DFT results

When H2O2 adsorbed on 4H-SiC(0001), with one OH on each top Si atom (coverage 1.02 per nm², intact) is calculated with r²SCAN+rVV10 (remark: an idealized termination), the surface deformation energy is 0.27 eV, the adsorbate deformation energy is 0.09 eV, the ΔE_int of the deformed adsorbate and slab is -0.93 eV, the non-local dispersion part of the adsorption energy is -0.14 eV, the zero-point vibrational energy difference upon adsorption is 0.09 eV and the highest-frequency harmonic mode of the adsorbate is 3524 1/cm.
We ran PBEsol ΔSCF on r²SCAN+rVV10 geometries on a C atom (bonded to 2 O and C) of intact adsorbed CF3COOH on hydroxylated α-Al2O3(0001) surface with 15.3 bridging OH groups per nm² (adsorbed at an areal density of 0.73/nm²) (remark: its lab check passed, but had no case like this; partly dissociated, with a bond stretched by over 18%; less sure, as electrons probably drifted into a level that the hole pulls down) and found that its binding energy E_b of the carbon 1s level with respect to the vacuum level of the surface without adsorbates (calibrated to one measured line) is 293.40 eV.
When the fluorine–platinum complex (F_i–Pt_Si) in elemental silicon (charge 0, spin 1/2, about Cs symmetry, nucleus: Si with 4 Si at 2.33 to 2.36 Å, 3.86 Å from the atom with the most spin, mean of 2 alike) is calculated with PBEsol on HSE06 geometries (remark: not a gapped ground state in this method; sensitive to the k-mesh; the isotropic part lacks core polarization), the ²⁹Si Fermi contact term is -16.3 MHz and the ²⁹Si anisotropic hyperfine parameter b (with A∥ = a + 2b) is -2.02 MHz.
When an aluminum vacancy defect (v_Al) in tetragonal Al3Hf (space group I4/mmm, tetragonal) (multiplicity 2, point symmetry D_4h, Strukturbericht D0_22) is calculated with r²SCAN + dilute-defect thermodynamics (remark: this method missed its lab check on diffusion in compounds), the effective formation energy at 300 °C in the stoichiometric crystal is 2.15 eV, the Arrhenius formation energy at 300 °C in Al-rich material (0.2 at.% excess Al) is 2.73 eV and the Arrhenius formation energy at 300 °C in Hf-rich material (0.2 at.% excess Hf) is 1.91 eV.
When w-AlN:Sc with Sc at 8.33% of cation sites ((0001) film, +3% epitaxial strain, one Al44Sc4N48 SQS supercell) is calculated with LDA (remark: the same calculation in r2SCAN+rVV10 missed its lab check), the thickness coupling coefficient kt² is 24.7 %.
When Sn on Ga's site next to a vacancy of Ga in InGaZnO4 (space group P2/m) (Ga and Zn ordered in rows, charge -2, atom: Sn with 5 O at 1.95 to 2.07 Å, part of the defect) is calculated with PBEsol ΔSCF on r²SCAN geometries (remark: such values missed their lab check, which had only other elements), the Sn 3d XPS chemical shift vs. Sn on the Ga site (q = +1) is -1.35 eV.
When an O atom (neighbours Zn at 1.98 Å (which has 4 O), In at 2.14 Å (5 O), In at 2.20 Å (5 O), In at 2.27 Å (6 O); 2.69 Å from the defect) at an O vacancy holding one H (charge +1; as H on metal; the missing O was bonded to 3 In and 1 Ga; nearest metals Ga at 1.8 Å, In at 2.2 Å, In at 2.3 Å, In at 2.3 Å and In at 3.4 Å) in a-InGaZnO (In:Ga:Zn = 5:1:3) is calculated with r²SCAN ΔSCF (remark: not checked against measurements; a learned potential made the glass; without the cell's charged background, about 0.2 eV higher per unit of positive charge), the ΔBE(O 1s) relative to the O mean in the defect-free film is 0.11 eV.
We ran r²SCAN+rVV10 on one W atom on free-standing monolayer 1H-MoSe2 with two neighbouring empty Se columns (where it lands, in a periodic sheet of 77 atoms) and found that its HOMO energy relative to the vacuum level on the atom's side is -5.05 eV and its lowest unoccupied molecular orbital (LUMO) energy with respect to the vacuum on the atom's side of the sheet is -4.65 eV.
We ran r²SCAN on a Zn atom (bonded to 4 O; 3.69 Å from the defect) at an O vacancy holding one H (charge +1; as H on metal; the missing O was bonded to 1 In, 1 Ga and 2 Zn; nearest metals Ga at 1.8 Å, Zn at 1.9 Å, In at 2.4 Å, Zn at 2.6 Å and Ga at 3.6 Å) in a-InGaZnO (In:Ga:Zn = 1:3:2) (remark: such values missed their lab check; a learned potential made the glass) and found that its ⁶⁷Zn C_Q is -22.0 MHz and its η (EFG) is 0.79.
When the gas-phase reaction VPh4 → VPh3 + Ph is calculated with PBE0-D3(BJ) (remark: not checked against measurements), the DH_298 (bond dissociation enthalpy) is 254.8 kJ/mol and the entropy change of the reaction at 298 K and 1 bar is 192 J/(mol K).
When the reaction O-H* + HfCp2Me2 → O-Hf(C5H5)2Me* + CH4 (HfCp2Me2 = bis(cyclopentadienyl)dimethylhafnium) at a full inhibitor layer of aniline (bound by aniline + OH* → C6H6N* + H2O; 4.2 per nm²), less one molecule per cell, on a-HfO2 slab with 6.7 surface OH per nm² (10 Pa gas pressure, 1.19 nm² cell) is calculated with transition-state theory on optB88-vdW//r²SCAN+rVV10 (remark: not checked against measurements; a surface atom is drawn up, over an unknown barrier; one patch of a glass that a learned potential made; with estimated vibrations), the log10 of the net rate per site in s⁻¹ at 150 °C, ignoring competing reactions is -14.6, the log10 of the net rate per site in s⁻¹ at 250 °C, ignoring competing reactions is -12.3 and the log10 of the net rate per site in s⁻¹ at 350 °C, ignoring competing reactions is -10.8.
When solid W(C13H28N3)(NtBu)2Cl (C13H28N3 has SMILES CC(C)N=C([N-]C(C)C)N(C(C)C)C(C)C) (P-1 molecular crystal with 2 formula units in the primitive unit cell) is calculated with rev-vdW-DF2, the mean W–Cl bond distance is 2.385 Å, the mean W–N bond distance is 1.965 Å, the shortest intermolecular chlorine–hydrogen contact distance is 2.70 Å, the smallest intermolecular H–H separation is 2.24 Å, the shortest intermolecular carbon–hydrogen contact distance is 2.89 Å and the shortest intermolecular tungsten–carbon contact distance is 4.29 Å.
When the reaction [C6H5N]H* + Ta(NMe2)5 → [C6H5N]Ta(NMe2)4* + HNMe2 (Ta(NMe2)5 = pentakis(dimethylamido)tantalum) at a full inhibitor layer of aniline (bound by aniline → C6H6N* + ½ H2; 1.9 per nm²), less one molecule per cell, on bare (0001) face of ruthenium (10 Pa gas pressure, 1.57 nm² cell) is calculated with transition-state theory on r²SCAN+rVV10 (remark: not checked against measurements; with estimated vibrations), the log10 of the net rate per site in s⁻¹ at 150 °C, ignoring competing reactions is -3.5, the log10 of the net rate per site in s⁻¹ at 250 °C, ignoring competing reactions is -4.0 and the log10 of the net rate per site in s⁻¹ at 350 °C, ignoring competing reactions is -4.4.
When a single Al adatom on suspended graphene with one C vacancy, biaxially stretched by 2% (at the relaxed adatom position) is calculated with r²SCAN+rVV10 (remark: the spin state depends on the k-mesh), the Hirshfeld atomic spin moment, Al is 0.14 μ_B and the total magnetization is 0 μ_B.
We ran rev-vdW-DF2 with HSE06 band edges on interstitial C in alpha-Ga2O3 (space group R-3c) (with the pure elements as reservoirs) (remark: a lower state may be missing; an unsure finite-size correction; not checked against measurements) and found that its defect formation enthalpy with the Fermi energy at midgap is 1.54 eV and its stable charge state q at midgap E_F is 4 e.
We ran r²SCAN on an In atom (bonded to 4 O; to 5 O without the defect; 2.58 Å from the defect) at an O vacancy holding one H (charge +1; as H on metal; the missing O was bonded to 4 In; nearest metals In at 2.0 Å, In at 2.5 Å, In at 2.6 Å, In at 3.0 Å and In at 3.7 Å) in non-crystalline In2O3 (remark: not checked against measurements; a learned potential made the glass; without the cell's charged background, about 0.2 eV higher per unit of positive charge; with the core hole its sign may differ) and found that its In 1s XPS binding energy shift (initial-state approximation) referenced to the mean of all In sites in the defect-free film is 0.57 eV and its initial-state chemical shift of the In 1s XPS binding energy from the same atom's defect-free value is 0.19 eV.